First-principles data

With SCAN+rVV10, we obtain for Ag1 Cu1 Hg1 S4 Sn1 (space group I-4, #82) a V/N of 22.5 Å^3/atom. With vdW-DF3-opt2, we obtain for CaIn4Bi2 (space group C2/m) a V/N of 28.2 Å^3/atom. Calculations on Ga3Al2AsSb4 (space group Imm2) with r²SCAN yield a V/N of 27.8 Å^3/atom. Calculations on Ga2B4As3N3 (space group P3m1) with MACE-MPA-0 (machine-learned potential) yield a V/N of 12.2 Å^3/atom.